Simulation summary

According to rev-vdW-DF2, the band of the O-H stretch of hydrogen-bonded OH bonded to two Hf (the higher in wavenumber of 2 such; one mode per cell) at the reacting site after the step O-H* + O-HfCl3* → (O)2HfCl2* + HCl (earlier: HfCl4 binds at O-H and loses Cl as HCl; one surface proton had also moved) on hydroxylated monoclinic HfO2(001), with 7.6 bridging OH per nm² (1.1 nm² cell) (remark: not checked against measurements; the product may have lower forms) has an infrared intensity (per cell, field normal to the surface) of 2.5 km/mol.
According to r²SCAN+rVV10, the band of the torsion of CH3 bonded to N (the lower in wavenumber of 2 such; 4 modes per cell) at the reacting site after the step Hf(NMe2)4 → Hf(NMe2)3* + NMe2* on Ru(0001) with no preadsorbed species (cell covering 1.0 square nanometres) (remark: not checked against measurements; the product may have lower forms) has an infrared intensity (per cell, field normal to the surface) of 0.4 km/mol.
According to rev-vdW-DF2, the band of the antisymmetric deformation of GeH3 bonded to Si (4 modes per cell) at the reacting site after the step Ge2H6(g) → GeH3* + GeH3* (at two neighbouring top atoms (bare Si and bare Si)) on otherwise H-terminated Si(111) (cell covering 1.2 square nanometres) (remark: not checked against measurements; the product may have lower forms) has an infrared intensity (per cell, field normal to the surface) of 0.2 km/mol.
According to rev-vdW-DF2, the band of the Hf-N stretch of N bonded to two C and Hf (mixed with the rock of CH3 bonded to N; symmetric N-C stretch of CH3 bonded to N; the higher in wavenumber of 2 such; one mode per cell) at the reacting site before the step O-Hf(C5H5)(NMe2)2* → O-HfH(C5H5)(NMe2)* + MeN=CH2 (earlier: HfCp(NMe2)3 binds at O-H and loses NMe2 as HNMe2) on α-cristobalite SiO₂(101) surface with 4.9 single silanol groups per nm² (cell covering 1.6 square nanometres) (remark: not checked against measurements) has an infrared intensity (per cell, field normal to the surface) of 0.2 km/mol.
At the rev-vdW-DF2 level, the band of the C-C stretch of CH3 bonded to C (mixed with the C-C stretch of C bonded to three C and Ru; skeletal bend at Ru bonded to six C and O; the lower in wavenumber of 2 such; one mode per cell) at the reacting site after the step Ru(dmbd)(CO)3 → Ru(dmbd)(CO)2* + CO (dmbd = 2,3-dimethylbutadiene) on (0001)-oriented α-Al₂O₃ with a hydroxylated surface (15.3 bridging OH sites/nm²) (cell covering 1.4 square nanometres) (remark: not checked against measurements; the product may have lower forms) shows an infrared intensity (per cell, field normal to the surface) of 1.1 km/mol.
According to PBEsol, the band of the antisymmetric W-Cl stretch of Cl bonded to Mo and W (one mode per cell) at the reacting site before the step WCl4* → WCl3* + Cl* (earlier: WCl5 dissociates at its bond to Cl) on Mo(110) with no preadsorbed species (cell covering 1.1 square nanometres) (remark: not checked against measurements) has an infrared intensity (per cell, field normal to the surface) of 0.1 km/mol.
At the PBEsol level, the band of the O-H stretch of OH bonded to two Zn (one mode per cell) at the reacting site before the step O-H* + MoO2Cl2 → O-MoO2Cl* + HCl on amorphous InGaZnO₄ with a surface OH density of 6.9 nm⁻² (cell covering 1.2 square nanometres) (remark: not checked against measurements; one small patch, and a learned potential made the glass; rough, from few k-points) shows an infrared intensity (per cell, summed over both in-plane directions) of 89 km/mol.
According to rev-vdW-DF2, the band of the skeletal bend at C bonded to Co, Ir and O (mixed with the symmetric Co-C stretch of CH bonded to two C and Co; skeletal bend at Ir bonded to C, Co and 9 Ir; the 3rd highest in wavenumber of 3 such; one mode per cell) at the reacting site after the step CoCp(CO)2 → Co(C5H5)(CO)* + CO* on bare Ir(111) (1.0 nm² cell) (remark: not checked against measurements; the product may have lower forms) has an infrared intensity (per cell, field normal to the surface) of 0.3 km/mol.
According to PBEsol, the band of the C-C stretch of CH bonded to two C and Ru (mixed with the bend of CH bonded to two C and Ru; the higher in wavenumber of 2 such; 2 modes per cell) at the reacting site after the step N-H* + RuCp2 → N-Ru(C5H5)* + CpH on (0001) face of beta-Si₃N₄ carrying 6.0 NH₂ sites and 6.0 NH sites per nm² (cell covering 1.5 square nanometres) (remark: not checked against measurements; the product may have lower forms; rough, from few k-points) has an infrared intensity (per cell, summed over both in-plane directions) of 0.8 km/mol.
At the rev-vdW-DF2 level, the band of the C-H stretch of CH2 bonded to C and N (the lower in wavenumber of 2 such; one mode per cell) at the reacting site after the step Ge-H* + Hf(NEtMe)4 → Ge-NEtMe* + HfH(NEtMe)3 on H-passivated Ge(100)-2×1 surface made up of H–Ge–Ge–H dimers (cell covering 1.3 square nanometres) (remark: not checked against measurements; the product may have lower forms) shows an infrared intensity (per cell, field normal to the surface) of 0.3 km/mol.
According to rev-vdW-DF2, the band of the C-H stretch of CH3 bonded to N (the 2nd highest in wavenumber of 6 such; 2 modes per cell) at the reacting site after the step Hf(NMe2)4 → Hf(NMe2)3* + NMe2* on clean AlN(101̄0) (cell covering 0.9 square nanometres) (remark: not checked against measurements; the product may have lower forms) has an infrared intensity (per cell, field normal to the surface) of 0.3 km/mol.
According to rev-vdW-DF2, the band of the antisymmetric Ti-N stretch of N bonded to Mo and five Ti (the lower in wavenumber of 2 such; one mode per cell) at the reacting site after the step MoO2Cl2 → MoO2Cl* + Cl* on clean TiN(100) (cell covering 1.2 square nanometres) (remark: not checked against measurements; the product may have lower forms) has an infrared intensity (per cell, field normal to the surface) of 0.0 km/mol.